formula & symmetry & system & method & remark & adsorption energy of N by RPBE [eV] \\
\hline
GaAlBi$_{2}$ & #122 & - & RPBE & relaxed again to a volume 9% larger than its try's & 0.73 \\
η-Fe$_{5}$Si$_{3}$(0001) slab & - & - & RPBE & - & 0.23 \\
Hf$_{2}$Cu$_{2}$In(101) slab & #136 & - & RPBE & - & -1.92 \\
La$_{3}$Ru$_{2}$Sn$_{3}$(010) slab & #63 & - & RPBE & - & -0.65 \\
Sc$_{2}$RhGa$_{8}$(113) slab & #123 & - & RPBE & - & -0.08 \\
Y$_{2}$Ni$_{2}$Ga(001) slab & #71 & - & RPBE & - & -1.13 \\
Mn$_{2}$Fe$_{3}$(20$\bar{1}$) slab & #15 & - & RPBE & - & -1.10 \\
Sr$_{6}$Cd$_{5}$(001) slab & #139 & - & RPBE & - & 0.38 \\
Nb$_{5}$Sb$_{4}$(110) slab & #87 & - & RPBE & - & -0.01 \\
CeMnSi & P4/nmm & (001) surface & RPBE & - & -1.16 \\
Nb$_{7}$Rh & #166 & - & RPBE & - & -2.10 \\
Na$_{2}$CdSn(0001) slab & #194 & - & RPBE & relaxed again to a volume 9% larger than its try's & 2.09 \\